Computed values

W5Nb3 (space group P-4m2) was studied in r²SCAN+SOC, where its ΔHf equals 0.18 eV per atom.
hexagonal HfNiP (space group P-6m2) was studied in hybrid DFT (HSE06) (remark: doubtful: it includes the strain energy of another functional's geometry), where its ΔHf equals -1.21 eV per atom.
SrZnSi2N4 (space group I-4) was studied in DFT-PBEsol, where its ΔHf equals -0.97 eV per atom.
Within PBEsol+D3, tetragonal ordered Sr0.75Ca0.25S (space group P4/mmm) is found to have a ΔHf of -2.41 eV per atom.
orthorhombic Zn2InPN4 (space group Pmn21) was studied in PET-OMat-S (machine-learned potential), where its ΔHf equals -0.34 eV per atom.
trigonal RaSrPd2O6 (space group P3m1) was studied in MS1, where its ΔHf equals -1.61 eV per atom.
In2Al3As3P2 (space group R3m) was studied in optB88-vdW (remark: doubtful: it includes the strain energy of another functional's geometry), where its ΔHf equals -0.46 eV per atom.
trigonal CaLaNi2As2 (space group P-3m1) was studied in DFT-PBEsol, where its ΔHf equals -0.97 eV per atom.
tetragonal IrRh2Pt (space group I-4m2) was studied in r²SCAN+SOC, where its ΔHf equals -0.01 eV per atom.
Ti4WRu (space group P4/mmm) was studied in hybrid DFT (HSE06) (remark: doubtful: it includes the strain energy of another functional's geometry), where its ΔHf equals -0.23 eV per atom.
Within DFT-PBEsol, cubic FeIr7 (space group Fm-3m) (remark: not the ground state) is found to have a ΔHf of -0.01 eV per atom.
Within DFT (r2SCAN), HfGe3O8 (space group P2/m) is found to have a ΔHf of -2.25 eV per atom.
rhombohedral SrNiBr6 (space group R-3m) was studied in DFT (r2SCAN), where its ΔHf equals -1.16 eV per atom.
tetragonal BaPt3Ga4 (space group P4/mmm) was studied in DFT (r2SCAN), where its ΔHf equals -0.76 eV per atom.
tetragonal ordered Sr0.8Ca0.2Te (space group I4/mmm) was studied in PET-OMat-S (machine-learned potential), where its ΔHf equals -1.72 eV per atom.
Within MS-B86bl, tetragonal MgPt4AgSb (space group P4/mmm) is found to have a ΔHf of -0.43 eV per atom.
orthorhombic Ba2MgS3 (space group Immm) was studied in SOGGA11, where its ΔHf equals -1.60 eV per atom.
Within DFT (r2SCAN), rhombohedral In5B2PSb6 (space group R3m) is found to have a ΔHf of 0.10 eV per atom.
Within SevenNet-l3i5 (machine-learned potential), monoclinic CaYAgS3 (space group C2/m) is found to have a ΔHf of -1.57 eV per atom.
Within BLYP, tetragonal Ca3BeN2O (space group P4/mmm) is found to have a ΔHf of -1.73 eV per atom.
triclinic Cu2InBTe2Se2 (space group P1) was studied in r²SCAN+D4, where its ΔHf equals -0.20 eV per atom.
Within WC, trigonal WNbAl10 (space group P312) is found to have a ΔHf of -0.19 eV per atom.
Within DFT (r2SCAN), Li2InAlSe3S (space group P1) is found to have a ΔHf of -1.20 eV per atom.
Within LAK, triclinic MgCdPbSiPAs3 (space group P1) is found to have a ΔHf of -0.23 eV per atom.
rhombohedral Mo4Se3 (space group R-3m) was studied in optB86b-vdW (remark: doubtful: it includes the strain energy of another functional's geometry), where its ΔHf equals 0.08 eV per atom.
PbHg2ZnS4 (space group I-42m) was studied in PET-OMAD-S (machine-learned potential), where its ΔHf equals -0.36 eV per atom.
orthorhombic ordered SrSe0.25Te0.75 (space group Cmmm) was studied in hybrid DFT (HSE06), where its ΔHf equals -2.02 eV per atom.
cubic indium germanate was studied in DFT (LDA) (remark: doubtful: it includes the strain energy of another functional's geometry), where its ΔHf equals -1.98 eV per atom.
Within PET-OMat-S (machine-learned potential), monoclinic ordered CsNa1.5Li0.5As0.5P0.5 (space group Pm) is found to have a ΔHf of -0.36 eV per atom.
tetragonal ordered SrSe0.8Te0.2 (space group I4/m) was studied in AM05 (remark: doubtful: it includes the strain energy of another functional's geometry), where its ΔHf equals -1.96 eV per atom.
orthorhombic ordered In0.5Ga0.5As0.25P0.75 (space group Pmm2) was studied in hybrid DFT (HSE06), where its ΔHf equals -0.39 eV per atom.
trigonal ScPd2Mg2 (space group P-3m1) was studied in DFT (r2SCAN), where its ΔHf equals -0.63 eV per atom.